HSE06 on r2SCAN geometries run on InGaZnO4 quenched into the amorphous state at 270 K ps⁻¹, Ga atom (bonded to 4 O; 3.17 Å from the defect) at interstitial H (charge -1; as H on metal; nearest metals In at 1.8 Å, Zn at 2.0 Å, Zn at 2.5 Å, Ga at 3.2 Å and Zn at 3.2 Å) (remark: such values missed their lab check; a learned potential made the glass; usually not the lowest form at this charge; includes a lasting rearrangement of the glass) finished: quadrupole interaction constant C_Q of the ⁷¹Ga nucleus = 16.4 MHz